{"formula": "Mg3Au2Zn", "sg": "P-3m1", "case": "(10-13) surface", "xc": "r²SCAN", "electron work function [eV]": 3.95}
{"formula": "YNi4Si", "sg": "Cmmm", "case": "(130) surface, no spin", "xc": "r²SCAN", "electron work function [eV]": 4.25}
{"formula": "La3Cu2(107) surface", "sg": "I4/mmm, No. 139", "xc": "r²SCAN", "electron work function [eV]": 2.73}
{"formula": "Sc3SnB", "sg": "Pm-3m", "case": "(110) surface", "xc": "r²SCAN", "electron work function [eV]": 2.48}
{"formula": "Ni2SnSe3(01-11) surface", "sg": "P-3m1, No. 164", "case": "without spin polarization", "xc": "LDA", "electron work function [eV]": 5.00}
{"formula": "HfNi6Si4(10-14) surface", "sg": "R-3m, No. 166", "xc": "r²SCAN", "electron work function [eV]": 4.76}
{"formula": "Th2MgGa2(211) surface", "sg": "P4/mbm, No. 127", "xc": "r²SCAN", "electron work function [eV]": 3.48}
{"formula": "W11Al4(-111) surface", "sg": "P-1, No. 2", "xc": "r²SCAN", "electron work function [eV]": 4.40}
{"formula": "D022 TaNi3(112) surface", "sg": "I4/mmm, No. 139", "case": "without spin polarization", "xc": "r²SCAN", "electron work function [eV]": 4.93}
{"formula": "Sc6Te2Se(310) surface", "sg": "C2/m, No. 12", "xc": "r2SCAN+rVV10", "electron work function [eV]": 3.41}
{"formula": "Mg2RhCu3(10-17) surface", "sg": "R-3m, No. 166", "xc": "r2SCAN+rVV10", "electron work function [eV]": 3.96}
{"formula": "LaZn3Ge(131) surface", "sg": "Cmcm, No. 63", "xc": "r²SCAN", "electron work function [eV]": 3.79}
{"formula": "Zr2Ta3Ge4(011) surface", "sg": "P2_1/c, No. 14", "xc": "r²SCAN", "electron work function [eV]": 3.97}
{"formula": "LiSc3Pt4(001) surface", "sg": "P4/mmm, No. 123", "xc": "r2SCAN+rVV10", "electron work function [eV]": 3.12}
{"formula": "ScZrAu4", "sg": "P4/mmm", "case": "(112) surface", "xc": "r²SCAN", "electron work function [eV]": 3.70}
{"formula": "FeB-type TiSi(001) surface", "xc": "PBEsol", "electron work function [eV]": 4.03}